First-principles data

r²SCAN run on beta-silicon nitride, C incorporated on the Si sublattice complexed with C incorporated on the N sublattice (CSi–CN), charge +1, C1 symmetry, local vibrational mode: the 3rd highest of 4, in a phonon gap (remark: the structure may be metastable in r2SCAN; less sure, as it changed much in a smaller cell; may lie within the host's longitudinal optical band) finished: angle of the vibration direction to the c-axis for the defect's carbon atom nearest to nitrogen = 65 degrees
RPBE//rev-vdW-DF2 run on loss of one H atom from adsorbed AlH(CH3)Br to the surface, forming Al(CH3)Br* and H*, on Al-terminated Al3Ti(110) (remark: this method puts whole depositions too far uphill) finished: reaction energy with each species adsorbed separately = 0.05 eV
PBEsol run on Rh (space group Fm-3m), in compression along [100], other stresses relaxed (remark: past the first instability in r2SCAN) finished: σ_true (compression positive) at compressive strain ε = 12% = 33.9 GPa, σ_true (compression positive) at compressive strain ε = 14% = 32.9 GPa
r²SCAN on r²SCAN+rVV10 geometries run on bare Mo(110) surface, intact adsorbed Hf(NMe2)4, at a coverage of 0.89/nm² finished: electron work function (EWF) with adsorbate = 3.00 eV